Calculated properties

crystal; case; method; remark; energy to release H to an interstitial site 4.3 Å into amorphous SiO2, Fermi level at mid-gap of amorphous Al2O3 [eV]
O vacancy with added H near the amorphous Al2O3/amorphous SiO2 interface; 0.5 Å into the amorphous SiO2 from interface 1; DFT (r2SCAN); "one site in one model; an unsure charge correction; not checked against measurements"; 1.23